DFT results

Calculations on Gd2Cu2AlGa5 (Amm2) with DFT-PBEsol yield a formation energy of -0.5 eV/atom.

With DFT (LDA), we obtain for InZn₂Sb₂ (I4/mmm, no. 139) a volume of 23 Å3/atom.

Calculations on InMgTiCl6 (P312) (on the lattice of InCdTiCl6) with PBEsol+DMFT yield a computed band gap E_g of 0.8 eV.

Calculations on C₅H₃IN₂O₂ (P1, no. 1) (under 4 GPa pressure) with TASK (remark: doubtful) yield a directionally averaged hole effective mass (harmonic mean) of 1.178 m_0.

With AM05, we obtain for Mo₄TaCo (Cmmm, no. 65) (remark: doubtful: it includes the strain energy of another functional's geometry) a formation energy of 0.1 eV/atom.

Calculations on HgZn₂CdSe₃Te (Cm, no. 8) (Cm ordering, 50% unlike pairs) with DFT-r2SCAN yield a formation energy of -0.6 eV/atom.

With optPBE-vdW, we obtain for Pd₇Ge (Fm3̄m, no. 225) (biaxially strained by +1.2% in the (001) plane) a DOS within ~0.2 eV of E_F of 1.361 states/eV per atom, a total energy per atom referenced to zero strain of 1.170 meV/atom and a mean in-plane stress σ_∥ (positive = tensile) of 1.014 GPa.

Calculations on SnFe₃Ge (R3̄m, no. 166) (magnetic moments in a 120° arrangement) with DFT-r2SCAN yield a DOS within ~0.2 eV of E_F of 0.770 states/eV per atom and a largest local spin magnetic moment μ_spin of 2.406 μB.

With DFT-r2SCAN, we obtain for Pb2Si5C5Sn2 (R3m) a computed band gap E_g of 0.0 eV.

With DFT-PBEsol, we obtain for Pt₄BaO₈ (R3̄m, no. 166) a formation energy of -0.8 eV/atom.

Calculations on Ga₄AlNP₄ (P1, no. 1) (biaxially strained by -1.6% in the (001) plane) with DFT-HSE06 yield a computed minimum direct band gap of 2.497 eV, a total energy per atom referenced to zero strain of 5.889 meV/atom and a mean in-plane stress σ_∥ (positive = tensile) of -3.280 GPa.

Calculations on In₅BAs₆ (Pm, no. 6) ((001)-plane biaxial strain: +2%, cell clamped out of plane) with PET-OMAD-S (machine-learned potential) yield a total energy per atom referenced to zero strain of 8.107 meV/atom and a mean in-plane stress σ_∥ (positive = tensile) of 2.464 GPa.

Calculations on Pb3Zn3Se5Te (P3m1) with DFT-PBEsol yield a volume of 30 Å3/atom.

With DFT (LDA), we obtain for Cu₂CeSi₂ (I4/mmm, no. 139) a DOS within ~0.2 eV of E_F of 1.281 states/eV per atom.

With r²SCAN+D3(BJ), we obtain for AlGaS2Se (Cmc21) (+0.8% biaxial strain in the (010) plane) a volume of 21 Å3/atom.

With DFT-PBEsol, we obtain for Ga₃ZnFe₄ (R3̄m, no. 166) (-1.6% strain applied along the [11̄00] axis) a DOS within ~0.2 eV of E_F of 1.182 states/eV per atom, a near-E_F spin polarization of -74.35 %, a largest local spin magnetic moment μ_spin of 1.297 μB, a total energy per atom referenced to zero strain of 1.886 meV/atom and a uniaxial stress σ (positive in tension) of -3.330 GPa.

With DFT-PBEsol, we obtain for SbAlP₂ (P4̄m2, no. 115) (under 2 GPa pressure) a DOS within ~0.2 eV of E_F of 0.412 states/eV per atom and a mean Fermi speed of 5.409 10⁵ m/s.

Calculations on Ga₃Nb₄ (P6/mmm, no. 191) (+1% strain applied along the [11̄00] axis) with PET-OMAD-S (machine-learned potential) yield a volume of 16 Å3/atom.

With DFT-PBEsol, we obtain for Ga₂InAlCu₂Ag₂Se₄Te₄ (C2, no. 5) (biaxially strained by +1% in the (100) plane) a total energy per atom referenced to zero strain of 1.448 meV/atom and a mean in-plane stress σ_∥ (positive = tensile) of 0.931 GPa.

With DD-r²SCANH, we obtain for BaKP (F4̄3m, no. 216) a computed minimum direct band gap of 2.349 eV.

Calculations on GePSe (C2/m, no. 12) with rev-vdW-DF2 yield a formation energy of -0.1 eV/atom.

Calculations on ZrSnSe2S2 (P-4) (+1.6% biaxial strain in the (110) plane) with DFT-PBEsol yield a computed band gap E_g of 0.9 eV.

With DFT (LDA), we obtain for In₃Cs (I4̄m2, no. 119) (-1% strain applied along the [001] axis) a DOS within ~0.4 eV of E_F of 0.178 states/eV per atom.

Calculations on C6H10N22O4 (P-1) with HSE06+D3(BJ) yield a lowest zone-center optical phonon frequency (negative if imaginary) of 43.08 cm-1.

With DFT-r2SCAN, we obtain for Ni₂VZrGe₄ (P4mm, no. 99) (lattice parameters set to ZrTiNi₂Ge₄ values) a magnetic moment of 0.2 μB/atom.

Calculations on thortveitite (Sc2Si2O7) (C2/m) (at 7.5 GPa) with DFT-PBEsol yield a computed minimum direct band gap of 4.795 eV.

With DFT-HSE06, we obtain for TlHBr₂ (I4/mcm, no. 140) (+4.5% shear deformation between [110] and [001]) a computed band gap E_g of 3.5 eV.

With DFT-HSE06, we obtain for SrCu2Se4 (I41/a) a computed band gap E_g of 0.0 eV.

Calculations on Rh6Pt (C2/m) (+1.6% uniaxial strain along [010]) with r²SCAN+rVV10 yield a volume of 14 Å3/atom.

With DFT-PBEsol, we obtain for TaTe₃Se (Ama2, no. 40) (remark: without LO-TO splitting) a highest Γ-point phonon frequency of 204 cm-1.

Calculations on ordered Si₀.₅Sn₀.₅ (I4̄, no. 82) (biaxially strained by -1.6% in the (001) plane) with BEEF-vdW yield a computed minimum direct band gap of 0.519 eV.

Calculations on Al₄Cr₃ (I4/mmm, no. 139) ((001)-plane biaxial strain: -2.4%, cell clamped out of plane) with DFT (LDA) yield a magnetic moment of 0.2 μB/atom.